Computed values

Q: What does HSE06 on r2SCAN geometries give for an O atom (bonded to 1 Ga and 2 Zn; 3.43 Å from the defect) at interstitial H (charge -1; as a hydroxyl; nearest metals Ga at 2.5 Å, Zn at 2.5 Å, In at 2.7 Å, Zn at 3.0 Å and In at 3.1 Å) in low-density amorphous InGaZnO4 (5.24 g/cm³) (remark: such values missed their lab check; a learned potential made the glass; it may ionize in a larger cell; metals trap two of the electrons, and in HSE06 such forms are almost never as stable as charge +1; includes a lasting rearrangement of the glass)?
A: The quadrupole coupling C_Q of ¹⁷O is 5.27 MHz.